DFT results

According to GGA-PBEsol, AuS2Sb (P3m1, No. 156) (P = 1 GPa) has a change in volume of -1.923 %.

At the r²SCAN level, Sn3Ge3As8 (R-3m) (at 1 GPa) shows a change in volume of -1.579 %.

According to DFT-LDA, AlGaP2 (P3m1, No. 156) (P = 5 GPa) has a change in volume of -4.890 %.

According to r²SCAN, hexagonal close-packed rhenium (P = 15 GPa) has a change in volume of -3.436 %.

According to rev-vdW-DF2, AlGeNTi (P-6m2, No. 187) (P = 3 GPa) has a change in volume of -5.833 %.

At the PBE+D3(BJ) level, BiIn2Sb (P4mm, No. 99) (P = 1.5 GPa) shows a change in volume of -3.320 %.

At the GGA-PBEsol level, ZrSi3C2Ge2 (P3m1) (at 15 GPa) shows a change in volume of -9.199 %.

At the GGA-PBE level, Co3RuSi8 (R-3m, No. 166) (P = 5 GPa) shows a change in volume of -2.635 %.

According to GGA-PBEsol, Co2O6SrZr (P4/mmm, No. 123) (P = 6 GPa) has a change in volume of -2.540 %.

At the GGA-PBEsol level, InPPt2Y (P4/nmm, No. 129) (P = 10 GPa) shows a change in volume of -6.282 %.

At the GGA-PBEsol level, Al2Cu2Ga (P3m1, No. 156) (P = 2 GPa) shows a change in volume of -1.828 %.

At the GGA-PBEsol level, B2CdHfO6 (R-3, No. 148) (P = 4.5 GPa) shows a change in volume of -3.036 %.

According to rev-vdW-DF2, MgGeSn4O6 (P4mm) (at 6 GPa) has a change in volume of -12.90 %.

According to GGA-PBE, AlC2MoTi2 (P63mc, No. 186) (P = 5 GPa) has a change in volume of -2.571 %.

According to GGA-PBEsol, CdSe2Zn (P3m1, No. 156) (P = 4 GPa) has a change in volume of -6.011 %.

According to PBE+D3(BJ), Mo2SSe2Te (P3m1, No. 156) (P = 6 GPa) has a change in volume of -8.127 %.

According to GGA-PBEsol, AlN5Sc2Y2 (R3m, No. 160) (P = 10 GPa) has a change in volume of -4.543 %.

According to DFT-LDA, SnPb3 (P3m1) (at 1.5 GPa) has a change in volume of -3.714 %.

According to GGA-PBEsol, AgLa3 (P63/mmc, No. 194) (P = 3 GPa) has a change in volume of -5.957 %.

According to r²SCAN, CsKMgSe2 (P-4m2, No. 115) (P = 4.5 GPa) has a change in volume of -12.20 %.

At the DFT-LDA level, CGe4Si4Sn (R3m, No. 160) (P = 9 GPa) shows a change in volume of -8.729 %.

At the GGA-PBE level, YTaO4 (yttrium tantalate) (P-4m2, No. 115) (P = 16 GPa) shows a change in volume of -7.659 %.

According to GGA-PBEsol, BiAlO3 (R3m) (at 5 GPa) has a change in volume of -3.421 %.

At the r²SCAN level, CaSb2Zn2 (P-3m1, No. 164) (P = 0.5 GPa) shows a change in volume of -0.971 %.